Simulation summary

| Crystal | Space group | Functional | Remark | Energy of formation [eV per atom] |
|---|---|---|---|---|
| AgInS2 | R-3m | r2SCAN | - | -0.53 |
| ZrPd3B | Pm-3m | r2SCAN | - | -0.33 |
| L12 NiPt3 | Pm-3m | RPA@PBEsol | doubtful: it includes the strain energy of another functional's geometry | -0.10 |
| intermetallic Y2Pt2Cu | Immm | HSE06 | - | -1.09 |
| RbNaCa2AsSb | P4mm | r2SCAN | - | -0.94 |
| CsVOBr3Cl | P1 | TM | doubtful: it includes the strain energy of another functional's geometry | -1.58 |
| InGeTe2 | R-3m | PBEsol | - | -0.18 |
| barium silver germanide (BaAg3Ge) | I4mm | PBEsol | - | -0.25 |